Computed values

## GdKRb2I6 (C2, monoclinic)
r2SCAN+rVV10 results
electron effective mass for density of states calculations: 25 m_e
conduction-band effective DOS at 300 K: 3.2e+21 per cm³
energy separation to the next conduction band of the same spin: 0.04 eV
exchange splitting between the conduction band minima of the two spin channels: 0.89 eV
effective hole mass: 1.9 m_e
hole density-of-states effective mass: 1.5 m_e

## ThU4O10 (C2)
r2SCAN+U results
electron effective mass for density of states calculations: 13 m_e
conduction-band effective DOS at 300 K: 1.2e+21 per cm³
energy separation to the next conduction band of the same spin: 0.00 eV
exchange splitting between the conduction band minima of the two spin channels: 0.61 eV
effective hole mass: 6.6 m_e
hole density-of-states effective mass: 3.9 m_e

## NaInAl2Br8 (P-3m1)
r2SCAN+rVV10 results
electron effective mass for density of states calculations: 0.68 m_e
conduction-band effective DOS at 300 K: 1.4e+19 per cm³
CB1–CB2 separation: 0.35 eV
effective hole mass: 2.3 m_e
hole density-of-states effective mass: 3.6 m_e
VB effective density of states at 300 K: 1.7e+20 per cm³

## CsNaFe9P6O24F2 (P-1, triclinic)
r2SCAN+U results
electron effective mass for density of states calculations: 3.0 m_e
conduction-band effective DOS at 300 K: 1.3e+20 per cm³
energy separation to the next conduction band of the same spin: 0.00 eV
hole density-of-states effective mass: 18 m_e
VB effective density of states at 300 K: 1.8e+21 per cm³
splitting between the top valence band and the next same-spin band: 0.28 eV

## NH4Ni(HCO2)Cl2 (C2/c)
r2SCAN+U+rVV10 results
electron effective mass for density of states calculations: 7.9 m_e
conduction-band effective DOS at 300 K: 5.5e+20 per cm³
energy separation to the next conduction band of the same spin: 0.00 eV
exchange splitting between the conduction band minima of the two spin channels: 1.44 eV
effective hole mass: 1.7 m_e
hole density-of-states effective mass: 1.6 m_e

## Tm4Ba3O9 (R32, rhombohedral)
r2SCAN meta-GGA results
electron effective mass for density of states calculations: 1.0 m_e
conduction-band effective DOS at 300 K: 2.7e+19 per cm³
CB1–CB2 separation: 0.94 eV
effective hole mass: 3.5 m_e
hole density-of-states effective mass: 3.2 m_e
VB effective density of states at 300 K: 1.5e+20 per cm³

## TiMnBi2O6 (R3, rhombohedral)
r2SCAN+U results
electron effective mass for density of states calculations: 2.2 m_e
conduction-band effective DOS at 300 K: 8.3e+19 per cm³
energy separation to the next conduction band of the same spin: 0.03 eV
effective hole mass: 3.3 m_e
hole density-of-states effective mass: 4.5 m_e
VB effective density of states at 300 K: 2.4e+20 per cm³

## AlVO4 (I-4)
r2SCAN meta-GGA results
electron effective mass for density of states calculations: 8.1 m_e
conduction-band effective DOS at 300 K: 5.8e+20 per cm³
CB1–CB2 separation: 0.23 eV
effective hole mass: 2.5 m_e
hole density-of-states effective mass: 10 m_e
VB effective density of states at 300 K: 8.1e+20 per cm³

## LiBiP2O7 (P21)
r2SCAN meta-GGA results
electron effective mass for density of states calculations: 3.0 m_e
conduction-band effective DOS at 300 K: 1.3e+20 per cm³
CB1–CB2 separation: 0.23 eV
effective hole mass: 5.7 m_e
hole density-of-states effective mass: 6.8 m_e
VB effective density of states at 300 K: 4.5e+20 per cm³

## Fe2AlO5B (Pbam, orthorhombic)
r2SCAN+U results
electron effective mass for density of states calculations: 0.83 m_e
conduction-band effective DOS at 300 K: 1.9e+19 per cm³
energy separation to the next conduction band of the same spin: 0.00 eV
exchange splitting between the conduction band minima of the two spin channels: 0.21 eV
effective hole mass: 4.7 m_e
hole density-of-states effective mass: 6.7 m_e

## CsNa2Fe3P4O14Cl (C2/c, monoclinic)
r2SCAN+U results
electron effective mass for density of states calculations: 17 m_e
conduction-band effective DOS at 300 K: 1.8e+21 per cm³
energy separation to the next conduction band of the same spin: 0.00 eV
hole density-of-states effective mass: 23 m_e
VB effective density of states at 300 K: 2.8e+21 per cm³
splitting between the top valence band and the next same-spin band: 0.00 eV

## TcMg2Na3O6 (C2/m, monoclinic)
r2SCAN meta-GGA results
electron effective mass for density of states calculations: 5.3 m_e
conduction-band effective DOS at 300 K: 3e+20 per cm³
energy separation to the next conduction band of the same spin: 3.60 eV
exchange splitting between the conduction band minima of the two spin channels: 0.84 eV
effective hole mass: 3.8 m_e
hole density-of-states effective mass: 5.0 m_e

## Ba2AlWO6 (I4/mmm)
r2SCAN+U results
electron effective mass for density of states calculations: 2.4 m_e
conduction-band effective DOS at 300 K: 9.5e+19 per cm³
energy separation to the next conduction band of the same spin: 0.13 eV
effective hole mass: 3.3 m_e
hole density-of-states effective mass: 3.4 m_e
VB effective density of states at 300 K: 1.6e+20 per cm³

## Cs3NaAg2P2 (Pm)
r2SCAN+rVV10 results
electron effective mass for density of states calculations: 0.48 m_e
conduction-band effective DOS at 300 K: 8.5e+18 per cm³
CB1–CB2 separation: 0.40 eV
effective hole mass: 3.3 m_e
hole density-of-states effective mass: 5.0 m_e
VB effective density of states at 300 K: 2.8e+20 per cm³

## Ca4Nb2O9 (P21/c)
r2SCAN meta-GGA results
electron effective mass for density of states calculations: 1.6 m_e
conduction-band effective DOS at 300 K: 5e+19 per cm³
CB1–CB2 separation: 0.01 eV
effective hole mass: 9.0 m_e
hole density-of-states effective mass: 12 m_e
VB effective density of states at 300 K: 1e+21 per cm³

## Sn2P2O12S (Cc, monoclinic)
r2SCAN meta-GGA results
electron effective mass for density of states calculations: 0.55 m_e
conduction-band effective DOS at 300 K: 1e+19 per cm³
CB1–CB2 separation: 0.72 eV
effective hole mass: 4.3 m_e
hole density-of-states effective mass: 4.8 m_e
VB effective density of states at 300 K: 2.6e+20 per cm³